A15 V₃Ir, platinum substituting for iridium, sublattice concentration 1/8
functional: r2SCAN
unit-cell edge length a: 4.760 Å
avg. dopant–NN distance (12 neighbors): 2.679 Å
per-atom volume change ΔV/V0: 0.229 %

MgZn₃S₂Se₂ (space group P3m1, trigonal), tellurium substituting for sulfur (site 2 of 4), sublattice concentration 1/12
functional: HSE06
remark: doubtful: it includes the strain energy of another functional's geometry
substitutional energy: 0.74 eV